Simulation summary

Cu<sub>4</sub>NiSr in P-6m2, #187, using the SrPdCu<sub>4</sub> cell parameters | vdW-DF-cx | calculated E<sub>gap</sub>: 0.0 eV
ordered CdS<sub>0.25</sub>Se<sub>0.5</sub>Te<sub>0.25</sub> in P-4m2, #115, +1% axial strain along [001] at fixed cross-section | PBE0-1/3 | calculated E<sub>gap</sub>: 2.6 eV
SnTi<sub>2</sub>S<sub>3</sub>Se<sub>3</sub> in P3m1, #156, -1% uniaxial deformation along [1-100] | LDA | calculated E<sub>gap</sub>: 0.0 eV
Sn<sub>2</sub>Ag<sub>2</sub>Ca<sub>3</sub>As<sub>4</sub> in P-3m1, #164, using the Ca<sub>3</sub>Ag<sub>2</sub>Sn<sub>2</sub>P<sub>4</sub> cell parameters | TM | calculated E<sub>gap</sub>: 0.0 eV
PdIrHf in Cmcm, #63 | HSE06 | calculated E<sub>gap</sub>: 0.0 eV
TiIrSi in Pnma, -1% uniaxial strain along [001] | MGGAC | calculated E<sub>gap</sub>: 0.0 eV
SrPtS2O in Cmcm | HSE06 | calculated E<sub>gap</sub>: 1.3 eV
Zr2OsCo in R-3m, -1.5% biaxial strain in the (110) plane | HISS (remark: not the ground state) | calculated E<sub>gap</sub>: 0.0 eV
ScGe<sub>2</sub>BiS<sub>5</sub> in R3m, #160 | HSE06 | calculated E<sub>gap</sub>: 0.3 eV
BiSr<sub>2</sub>SbO<sub>6</sub> in R-3, #148, under 12 GPa | N12-SX | calculated E<sub>gap</sub>: 3.7 eV
cubic ScF<sub>3</sub>, -1% uniaxial deformation along [110] | GW (G0W0 from LDA) | calculated E<sub>gap</sub>: 11.2 eV
Pt<sub>2</sub>FeTi in I4/mmm, #139 | PBEsol+DMFT | calculated E<sub>gap</sub>: 0.0 eV
C<sub>6</sub>H<sub>4</sub>BrNO in P2<sub>1</sub>, #4 | HSE06+D3 | calculated E<sub>gap</sub>: 2.5 eV
Ni<sub>5</sub>Co<sub>3</sub> in Pmm2, #25 | PBEsol | calculated E<sub>gap</sub>: 0.0 eV
HIrS<sub>2</sub> in Pmn2<sub>1</sub>, #31 | r2SCAN+D3(BJ) | calculated E<sub>gap</sub>: 0.9 eV
C<sub>10</sub>H<sub>4</sub>Cl<sub>2</sub>N<sub>4</sub>Se<sub>4</sub> in P2<sub>1</sub>/c, #14, using the C<sub>10</sub>H<sub>4</sub>Cl<sub>2</sub>N<sub>4</sub>S<sub>4</sub> cell parameters | B3PW91 | calculated E<sub>gap</sub>: 2.4 eV